Calculated properties

When an In atom (bonded to 6 O; 3.83 Å from the defect) at an O vacancy (charge 0; the missing O was bonded to 2 In and 1 Zn; nearest metals In at 1.8 Å, Zn at 2.0 Å, In at 2.1 Å, In at 3.5 Å and Ga at 3.5 Å) in a-InGaZnO (In:Ga:Zn = 4:2:3) is calculated with r²SCAN (remark: such values missed their lab check, which had only other elements; a learned potential made the glass; the sign means little, as η is near 1), the ¹¹⁵In nuclear quadrupole coupling constant (C_Q) is -82 MHz and the quadrupolar asymmetry is 0.96.
When gaseous Ru(Me-amd)2(NH2)2(CO) (Me-amd: N,N'-dimethylacetamidinate) is calculated with ωB97M-V//ωB97X-D3(BJ) (remark: a species has a lower, rearranged form), the spin-state energy of the triplet with respect to the singlet is 24.9 kJ mol⁻¹.
When intact adsorbed aniline on hexagonal La2O3 with a bare (0001) surface (θ = 0.83 nm⁻²) is calculated with r2SCAN on r2SCAN+rVV10 geometries, the adsorbate-induced vacuum level shift relative to the adsorbate-free surface is -0.11 eV.
We ran r2SCAN on r2SCAN+rVV10 geometries on the reaction La-O + H2 → La-H + H-O of one molecule with one La-O bond in vitreous LaAlO3 (at one typical 2.5 Å bond of the attacked LaO8 unit, leaving-group O attached to 1 Al and 3 La, its other bonds at 92°, 98° and 104° to this one) (remark: barely checked against measurements; a learned potential made the glass; other bonds change too; probably about 0.2 eV too low, to judge by coupled cluster on molecules; the search is unsure in glasses with a metal; includes the molecule's move from another atom, where it may react more easily; leaves out any barrier to the bond's final parting) and found that its Ea (from the molecule's lowest state next to the bond) is 0.80 eV.
We ran HSE06 on interstitial O atom in the vicinity of the a-HfO2/a-SiO2 interface (located 1.0 Å from interface 2 within a-HfO2, at q = +2 bonded to 2 Hf + 1 O, at q = -2 bonded to 2 Hf + 1 Si) (remark: one site in one model; shallow levels aren't counted; the defect moves or rebonds away from this site) and found that its stable charge state at the a-HfO2 VBM is 2 e and its thermodynamically stable charge state for EF at the a-HfO2 CBM is -2 e.
When the indium-gold pair (In_Si–Au_Si) in diamond cubic Si in Fd-3m (charge 0, spin 1, about C3v symmetry, nucleus: In with 3 Si at 2.54 Å and 1 Au at 2.75 Å, part of the defect, 2.75 Å from the atom with the most spin) is calculated with DD-PBE0 on HSE06 geometries (remark: the ground state is unsure; the isotropic part lacks core polarization), the A_iso(¹¹⁵In) is -50.6 MHz and the anisotropic ¹¹⁵In hyperfine interaction constant b (A∥ = a + 2b) is -4.50 MHz.
We ran ωB97X-D3(BJ) on the product complex of the gas-phase protolysis Rh(EtCp)(CO)2 + HBr → RhBr(CO)2 + EtCpH (singlet; EtCpH: 1-ethylcyclopentadiene) and found that its distance between the Rh and C atoms whose bond is broken in the reaction is 2.31 Å, its Mayer bond index of the Rh-C bond that the reaction cleaves is 0.74, its distance between the H and Br atoms whose bond is broken in the reaction is 5.12 Å, its Mayer bond index of the H-Br bond that the reaction cleaves is 0.00, its separation of the rhodium and bromine atoms between which the reaction forms a bond is 2.45 Å and its Mayer bond order of the Rh–Br bond formed in the reaction is 0.72.
We ran r2SCAN with a full core hole on an O atom (neighbours Ga at 1.87 Å (which has 4 O), Zn at 1.89 Å (4 O), In at 2.06 Å (5 O); 3.23 Å from the defect) at an O vacancy (charge 0; the missing O was bonded to 1 Ga and 3 Zn; nearest metals Zn at 1.7 Å, Ga at 1.8 Å, Zn at 2.2 Å, Zn at 3.3 Å and Zn at 3.5 Å) in low-density amorphous structure of InGaZnO4 at 5.53 grams per cubic centimetre (broadening width 1 eV, energies corrected to reproduce the experimental peak in ZnO) (remark: such values missed their lab check; a learned potential made the glass) and found that its X-ray absorption onset E_onset at the O K edge (0.25 Mb criterion) is 531.49 eV, its center of gravity of the O K-edge absorption from 528 to 548 eV is 538.68 eV, its O K-edge XANES peak energy (peak 1 of 3) is 535.1 eV, its O K-edge NEXAFS peak energy (2nd peak out of 3) is 536.9 eV and its O K-edge absorption peak energy (3rd of 3 peaks) is 538.7 eV.
When reacted MoF6 (split into F5Mo (on O and W) and F (on W)) on W(110) surface with a 1/2 ML (2×1) oxygen overlayer in threefold sites (θ = 0.88 nm⁻²) is calculated with r2SCAN on r2SCAN+rVV10 geometries (remark: other products may be lower), the post-adsorption work function φ is 5.72 eV.
We ran r2SCAN+rVV10 on a surface Ti atom (bonded to 5 N, and to In of the adsorbate; 0.1 Å below the adsorbate-free surface's top heavy atom; one of 2 alike) beside the adsorbed product of the step InMe2* → InMe* + Me* (earlier: InMe3 dissociates at its bond to Me) on bare TiN(100) (coverage 0.86 per nm²) (remark: the program warned about the relaxation's electronic state; the product may have lower forms) and found that its distance from Ti to its nearest bonded N neighbour is 2.03 Å, its longest Ti–N bond length is 2.18 Å and its Ti(surface)-In(adsorbate) bond distance is 2.81 Å.
We ran HSE06 on a near-interface N vacancy complexed with 2 H atoms at Al2O3/GaN(0001) (depth 0.9 Å in the GaN, N-polar (000-1) face against Al2O3, interface 2) (remark: one site in one model; this method missed its lab check) and found that its Fermi-contact term A_iso for Ga-69, atom of highest spin density, q = 0 is 1843.5 MHz.
When a wurtzite-phase AlN(0001) layer between two platinum (111) contacts held at the same potential (8 cation planes thick, fcc Pt strained to fit the film, abrupt single-domain model, with 1/3 N removed for each outermost cation at its top interface, polarized toward the top interface) is calculated with r2SCAN+rVV10 (remark: not checked against measurements; an electrode reconstructed; an electrode reconstructed in the reference capacitor; includes any change in the interface's reconstruction), the energy change from the stoichiometric interface (relative to N2 at 0 K, uncorrected) is 3.10 eV per N removed.
When gaseous Fe(CO)3(NH3) (name: amminetricarbonyliron) is calculated with G0W0@ωB97X-D3(BJ)//ωB97X-D3(BJ) (remark: not checked against measurements), the electron binding energy of occupied level 1, numbered downward from the highest with degenerate levels taken together is 6.8 eV, the electron binding energy of occupied level 2, numbered downward from the highest with degenerate levels taken together is 7.0 eV, the electron binding energy of occupied level 3, numbered downward from the highest with degenerate levels taken together is 7.4 eV, the electron binding energy of occupied level 4, numbered downward from the highest with degenerate levels taken together is 8.0 eV, the electron binding energy of occupied level 5, numbered downward from the highest with degenerate levels taken together is 8.4 eV and the electron binding energy of occupied level 6, numbered downward from the highest with degenerate levels taken together is 13.6 eV.
When a cerium dopant on a zirconium site in ZrHfO4 in P-1 (alloy with an ordered atomic arrangement) is calculated with HSE06 (remark: less sure for a partly filled d or f shell; the host's gap may be too narrow; not checked against measurements), the (0/−) level relative to the valence band maximum is 3.58 eV and the (0/−) level's depth below the conduction band minimum is 1.87 eV.
When the etch reaction MgF2(s) + NMe3(g) → MgF2(NMe3)(g) of bulk crystalline MgF2 in P42/mnm is calculated with ωB97M-V//r2SCAN+rVV10 (remark: only r2SCAN+rVV10 has a lab check's verdict), the overall ΔE per removed atom is 2.85 eV.
When the B(CH3)2(OCH3) + CH3OH → B(CH3)(OCH3)2 + CH4 TS (protolysis, gas phase) (singlet reaction channel) is calculated with ωB97X-D3(BJ), the length of the B-C bond being cleaved is 1.85 Å, the B–C Mayer BO (bond being broken) is 0.72, the length of the H-O bond being cleaved is 1.20 Å, the H–O Mayer BO (bond being broken) is 0.44, the incipient B–O bond distance is 1.61 Å and the Mayer bond order of the incipient B···O bond is 0.65.